Task: estimate the r2SCAN meta-GGA result for Cl on N's site in a stack of monoclinic ZrO2(010) between TiN(001) electrodes with 5.5 more O per nm² (in the electrode's outer plane at interface 1, at a site bonded to 5 Ti, 9.2×10¹³ per cm²) (remark: one site in one model).
Answer: length of the Cl atom's shortest bond, to Ti 2.45 Å and Bader charge of the Cl atom -0.75 e